Computed values

Crystal	System	Functional	Remark	Result
ZnF₂(110) surface	ligand transfer F* + SiCl4 → Cl* + SiFCl3, which hands Cl to a top Zn atom (originally bonded to 5 F), 1.65 nm² cell	transition-state theory on rev-vdW-DF2//r2SCAN+rVV10	r2SCAN+rVV10 missed its lab check on barriers	common logarithm of the reaction frequency per free site in s⁻¹ at 150 °C, gas supplied at 1 Torr 0.2; common logarithm of the reaction frequency per free site in s⁻¹ at 250 °C, gas supplied at 1 Torr 0.3; common logarithm of the reaction frequency per free site in s⁻¹ at 350 °C, gas supplied at 1 Torr 0.4; log10 k_ads→TS (s⁻¹) at 150 °C, adsorbed state as reactant 4.9; log10 k_ads→TS (s⁻¹) at 250 °C, adsorbed state as reactant 6.3; log10 k_ads→TS (s⁻¹) at 350 °C, adsorbed state as reactant 7.2
amorphous SiO₂ with an OH coverage of 4.1 nm⁻²	etch step (*O)3Si(OH) + HCl(g) → (*O)2SiCl(OH) + *OH (HCl breaking the Si-O back bond), at a site where one Si atom starts bonded to O at 1.60, O at 1.63, O at 1.64, O at 1.64 Å, 1.45 nm² cell	transition-state theory on HSE06-D3(BJ)//r2SCAN+rVV10	r2SCAN+rVV10 missed its lab check on barriers; one patch of a glass that a learned potential made; one site of one small amorphous model; the surface is metastable, as it has a lower form	common logarithm of the reaction frequency per free site in s⁻¹ at 25 °C, gas supplied at 1 Torr -16.1; common logarithm of the reaction frequency per free site in s⁻¹ at 250 °C, gas supplied at 1 Torr -8.2; common logarithm of the reaction frequency per free site in s⁻¹ at 600 °C, gas supplied at 1 Torr -3.9; log10 k_ads→TS (s⁻¹) at 25 °C, adsorbed state as reactant -12.3; log10 k_ads→TS (s⁻¹) at 250 °C, adsorbed state as reactant -2.0; log10 k_ads→TS (s⁻¹) at 600 °C, adsorbed state as reactant 3.4
clean strained-Si (001) surface (2×1, +3.0% in-plane strain)	reaction Si2H6(g) → SiH3* + SiH3* (dissociative adsorption; the two halves go to facing atoms of two dimer rows) at whichever two nearby dimer atoms give the lowest path (bare Si and bare Si), 2.51 nm² cell	transition-state theory on rev-vdW-DF2//r2SCAN+rVV10	r2SCAN+rVV10 missed its lab check on barriers; a bare dimer is flat rather than buckled in some state; a barrierless path may exist; a spin crossing wasn't calculated; on this stretched face a flat dimer may be lower	log10 of the number of barrier crossings per second per free site from the gas at 1 Torr, 400 °C 1.9; log10 of the number of barrier crossings per second per free site from the gas at 1 Torr, 600 °C 2.1; log10 of the number of barrier crossings per second per free site from the gas at 1 Torr, 800 °C 2.2; log10 of the number of barrier crossings per second per free site from the gas at 1 Torr, 1000 °C 2.4; log10 k_ads→TS (k in s⁻¹) at 400 °C 8.4; log10 k_ads→TS (k in s⁻¹) at 600 °C 9.4
Si₀.₅Ge₀.₅(100)-(2×1), with one H on each dimer atom	etch step (*Si)SiF3 + HF(g) → *SiH + SiF4(g) (HF breaking the last Si-Si back bond; once the site has reacted with 2 HF), at a site where one Si atom starts bonded to F at 1.58, F at 1.59, F at 1.59, Si at 2.33 Å, 1.22 nm² cell	transition-state theory on ωB97M-V//r2SCAN+rVV10 with a CCSD(T) cluster correction	r2SCAN+rVV10 missed its lab check on barriers; one random arrangement of the alloy	common logarithm of the reaction frequency per free site in s⁻¹ at 25 °C, gas supplied at 1 Torr -23.0; common logarithm of the reaction frequency per free site in s⁻¹ at 250 °C, gas supplied at 1 Torr -12.1; common logarithm of the reaction frequency per free site in s⁻¹ at 600 °C, gas supplied at 1 Torr -6.1; log10 k_ads→TS (s⁻¹) at 25 °C, adsorbed state as reactant -17.6; log10 k_ads→TS (s⁻¹) at 250 °C, adsorbed state as reactant -5.0
pristine GaAs(110)	etch step HCl(g) → Cl (on 1 Ga) + H (on 1 As) (HCl splitting its H-Cl bond, starting over Ga and As), 1.35 nm² cell	transition-state theory on RPBE//r2SCAN+rVV10	not checked against measurements; a barrierless path may exist; a lower path may exist	decadic logarithm of the barrier-crossing frequency per vacant site in s⁻¹ from the gas at 1 Torr and 25 °C -6.2; decadic logarithm of the barrier-crossing frequency per vacant site in s⁻¹ from the gas at 1 Torr and 250 °C -2.4; decadic logarithm of the barrier-crossing frequency per vacant site in s⁻¹ from the gas at 1 Torr and 600 °C -0.2
Ge(100)(2×1)-Cl, one Cl atop each dimer atom	etch step (*Ge)GeCl3 + H(g) → *Ge• + GeHCl3(g) (H• breaking the last Ge-Ge back bond; once the site has reacted with 2 Cl2), 1.28 nm² cell	transition-state theory on rev-vdW-DF2//r2SCAN+rVV10	r2SCAN+rVV10 missed its lab check on barriers; includes the strain of a crowded layer; semilocal DFT tends to lower or remove radicals' barriers	common logarithm of the reaction frequency per free site in s⁻¹ at 25 °C, gas supplied at 1 Torr 2.8; common logarithm of the reaction frequency per free site in s⁻¹ at 250 °C, gas supplied at 1 Torr 3.8; common logarithm of the reaction frequency per free site in s⁻¹ at 600 °C, gas supplied at 1 Torr 4.3
otherwise H-terminated 4H-SiC(0001̄)	reaction SiH4(g) → SiH3* + H* (dissociative adsorption) at two neighbouring top atoms (bare C and bare C), 0.98 nm² cell	transition-state theory on r2SCAN+rVV10	this method missed its lab check on barriers; a spin crossing wasn't calculated; its electronic state is in doubt	log10 of the number of barrier crossings per second per free site from the gas at 1 Torr, 1100 °C 3.3; log10 of the number of barrier crossings per second per free site from the gas at 1 Torr, 1350 °C 3.5; log10 of the number of barrier crossings per second per free site from the gas at 1 Torr, 1600 °C 3.6
hydroxylated α-Al2O3(0001), with 15.3 bridging OH per nm²	reaction O-MoF5* + H2O → O-MoF4(OH)* + HF (co-reactant's ligand exchange; following O-H* + MoF6 → O-MoF5* + HF; the grafted Mo is bonded to one O of the surface), 1.37 nm² cell	transition-state theory on rev-vdW-DF2//r2SCAN+rVV10	r2SCAN+rVV10 missed its lab check on barriers; the saddle may be that of another motion	log10 of the number of barrier crossings per second per free site from the gas at 1 Torr, 100 °C -2.3; log10 of the number of barrier crossings per second per free site from the gas at 1 Torr, 200 °C -1.9; log10 of the number of barrier crossings per second per free site from the gas at 1 Torr, 300 °C -1.7; log10 of the number of barrier crossings per second per free site from the gas at 1 Torr, 400 °C -1.5; log10 k_ads→TS (k in s⁻¹) at 100 °C 0.0; log10 k_ads→TS (k in s⁻¹) at 200 °C 2.0
Si(001)-(2×1)-Cl surface, one P atom located just below the surface reaction site	reaction SiCl2(g) + Cl* → SiCl3* (insertion in a surface bond) at a surface Si atom, 2.36 nm² cell	transition-state theory on rev-vdW-DF2//r2SCAN+rVV10	not checked against measurements	log10 of the number of barrier crossings per second per free site from the gas at 1 Torr, 400 °C 0.9; log10 of the number of barrier crossings per second per free site from the gas at 1 Torr, 600 °C 1.0; log10 of the number of barrier crossings per second per free site from the gas at 1 Torr, 800 °C 1.1; log10 of the number of barrier crossings per second per free site from the gas at 1 Torr, 1000 °C 1.2; log k (base 10, s⁻¹) relative to the beginning of the reaction pathway, T = 400 °C 10.0; log k (base 10, s⁻¹) relative to the beginning of the reaction pathway, T = 600 °C 10.3
Si₀.₇₅Ge₀.₂₅(001)-2×1 with Cl surface coverage, in-plane lattice constant fixed to that of Si (ε = −1.0%)	reaction SiH4(g) + Cl* → H* + SiH3Cl(g) (exchange with a surface group; the two bonds swap partners) at a surface Si atom, 2.36 nm² cell	transition-state theory on RPBE//r2SCAN+rVV10	not checked against measurements; one random arrangement of the alloy	log10 of the number of barrier crossings per second per free site from the gas at 1 Torr, 400 °C -13.3; log10 of the number of barrier crossings per second per free site from the gas at 1 Torr, 600 °C -9.5; log10 of the number of barrier crossings per second per free site from the gas at 1 Torr, 800 °C -7.1; log10 of the number of barrier crossings per second per free site from the gas at 1 Torr, 1000 °C -5.4
bare β-Ga2O3(010)	ligand transfer O* + COCl2 → O-COCl* + Cl*, which hands Cl to a top Ga atom (originally bonded to 3 O), 1.37 nm² cell	transition-state theory on rev-vdW-DF2//r2SCAN+rVV10	not checked against measurements; the surface is metastable, as it has a lower form	common logarithm of the reaction frequency per free site in s⁻¹ at 350 °C, gas supplied at 1 Torr 4.1; log10 k_ads→TS (s⁻¹) at 150 °C, adsorbed state as reactant 9.5; log10 k_ads→TS (s⁻¹) at 250 °C, adsorbed state as reactant 10.0; log10 k_ads→TS (s⁻¹) at 350 °C, adsorbed state as reactant 10.3
β-Si₃N₄(0001) surface with 6.0 NH₂/nm² and 6.0 NH/nm²	reaction N-InMe2* + NH3 → N-InMe(NH2)* + CH4 (co-reactant's ligand exchange; following N-H* + InMe3 → N-InMe2* + CH4; the grafted In is bonded to one N and two NH2 of the surface), 1.50 nm² cell	transition-state theory on rev-vdW-DF2//r2SCAN+rVV10	r2SCAN+rVV10 missed its lab check on barriers	log10 of the number of barrier crossings per second per free site from the gas at 1 Torr, 100 °C -9.2; log10 of the number of barrier crossings per second per free site from the gas at 1 Torr, 200 °C -6.7; log10 of the number of barrier crossings per second per free site from the gas at 1 Torr, 300 °C -5.1; log10 of the number of barrier crossings per second per free site from the gas at 1 Torr, 400 °C -3.9; log10 k_ads→TS (k in s⁻¹) at 100 °C -3.4; log10 k_ads→TS (k in s⁻¹) at 200 °C -0.1
fluorinated bixbyite In2O3(111), with 3.4 F per nm²	ligand transfer F* + HI → I* + HF, which hands I to a top In atom (originally bonded to 3 O and 3 F), 1.78 nm² cell	transition-state theory on rev-vdW-DF2//r2SCAN+rVV10	r2SCAN+rVV10 missed its lab check on barriers	common logarithm of the reaction frequency per free site in s⁻¹ at 150 °C, gas supplied at 1 Torr -1.6; common logarithm of the reaction frequency per free site in s⁻¹ at 250 °C, gas supplied at 1 Torr -0.8; common logarithm of the reaction frequency per free site in s⁻¹ at 350 °C, gas supplied at 1 Torr -0.3; log10 k_ads→TS (s⁻¹) at 150 °C, adsorbed state as reactant 5.8; log10 k_ads→TS (s⁻¹) at 250 °C, adsorbed state as reactant 7.0; log10 k_ads→TS (s⁻¹) at 350 °C, adsorbed state as reactant 7.8
bare monoclinic ZrO2(-111)	etch step CF4(g) → CF3 (on 1 O) + F (on 1 Zr) (CF4 breaking its C-F bond), 1.33 nm² cell	transition-state theory on RPBE//r2SCAN+rVV10	not checked against measurements	common logarithm of the reaction frequency per free site in s⁻¹ at 25 °C, gas supplied at 1 Torr -37.4; common logarithm of the reaction frequency per free site in s⁻¹ at 250 °C, gas supplied at 1 Torr -20.4; common logarithm of the reaction frequency per free site in s⁻¹ at 600 °C, gas supplied at 1 Torr -11.1
bare GaN(112̄0)	reaction N2H4(g) → N2H3* + H* (dissociative adsorption; N2H3 goes to the Ga atom and H to the N atom) at two bonded surface atoms (bare Ga and bare N), 1.14 nm² cell	transition-state theory on r2SCAN+rVV10	this method missed its lab check on barriers	log10 of the number of barrier crossings per second per free site from the gas at 1 Torr and 700 °C 4.4; log10 of the number of barrier crossings per second per free site from the gas at 1 Torr and 900 °C 4.1; log10 of the number of barrier crossings per second per free site from the gas at 1 Torr and 1100 °C 3.8; log10 surface reaction rate constant (s⁻¹, from the adsorbed state, 700 °C) 6.0; log10 surface reaction rate constant (s⁻¹, from the adsorbed state, 900 °C) 7.5; log10 surface reaction rate constant (s⁻¹, from the adsorbed state, 1100 °C) 8.5